{"formula": "Y2SbTe", "sg": "R-3m", "xc": "r²SCAN", "DOS near E_F (about ±0.2 eV) [states/eV per atom]": 0.400, "⟨v_F⟩ [10⁵ m/s]": 6.637}
{"formula": "tetragonal Zr₄AgZn", "sg": "P4/mmm, No. 123", "case": "(110) face, 9.2 Å thick film", "xc": "GGA-PBEsol", "DOS near E_F (about ±0.2 eV) [states/eV per atom]": 1.224}
{"formula": "tetragonal Sc₅IrPt₄", "sg": "P4/mmm, No. 123", "case": "(101) face, 12.8 Å thick film", "xc": "HSE", "remark": "doubtful", "DOS near E_F (about ±0.2 eV) [states/eV per atom]": 0.372}
{"formula": "ZrTiC", "sg": "C2/m", "xc": "vdW-DF-cx", "DOS near E_F (about ±0.2 eV) [states/eV per atom]": 0.641}
{"formula": "Ni2Ag2In5Bi", "sg": "P3m1", "case": "(11-20) surface, 4.5 Å film", "xc": "r2SCAN+rVV10", "remark": "doubtful", "DOS near E_F (about ±0.2 eV) [states/eV per atom]": 0.487}
{"formula": "cubic ScCoPtGa", "sg": "F4̄3m, No. 216", "case": "(110) face, 8.7 Å thick film", "xc": "r²SCAN", "DOS near E_F (about ±0.2 eV) [states/eV per atom]": 0.379, "spin polarization around the Fermi energy [%]": 5.31, "max. atomic spin moment m_s [Bohr magnetons]": 1.492}
{"formula": "monoclinic Pd₈InAl₂", "sg": "C2/m, No. 12", "case": "(100) face, 19.3 Å thick film", "xc": "GGA-PBEsol", "DOS near E_F (about ±0.2 eV) [states/eV per atom]": 0.431}
{"formula": "tetragonal Cu₈Ge", "sg": "I4/mmm, No. 139", "case": "(100) face, 11.4 Å thick film", "xc": "DFT-LDA", "remark": "doubtful", "DOS near E_F (about ±0.2 eV) [states/eV per atom]": 0.292}